Computed values

Calculations on spinel Si₃N₄ (at 20 GPa) with PBEsol+D3(BJ) yield an enthalpy difference with respect to the I4̄3d structure of -193.9 meV atom⁻¹.